{"formula": "a-SiO₂ with an OH site density of 4.1 sites/nm²", "case": "reaction O-[C8H11O2Si]* + HfCp(NMe2)3 → O-Hf(C5H5)(NMe2)2* + [C8H11O2Si]NMe2 (HfCp(NMe2)3 = (cyclopentadienyl)tris(dimethylamido)hafnium) at a full inhibitor layer of trimethoxy(phenyl)silane (bound by SiPh(OMe)3 + H* → SiC8H11O2* + CH4O; 2.1 per nm²), 1.45 nm² supercell, gas pressure 10 Pa", "xc": "transition-state theory on optB88-vdW//r²SCAN+rVV10", "remark": "not checked against measurements; one patch of a glass that a learned potential made; the slab has a lower form; with estimated vibrations", "common logarithm of the forward reaction rate coefficient (per second, from the adsorbed state) at 250 °C": -16.1}